Calculated properties

formula & system & theory & remark & segregation energy from a substitutional site in bulk CuAl2 (negative if bound) [eV] \\
\hline
W substituting for Al at the (211) twin boundary in θ-CuAl2 & substituting on the most open Al site, one solute atom per 0.74 nm² & r2SCAN & not checked against measurements & -0.13 \\